Calculated properties

formula & method & shortest Rh–Rh interatomic distance [Å] \\
\hline
Σ37 (743)[-111] symmetric tilt grain boundary in fcc Rh & r2SCAN & 2.48 \\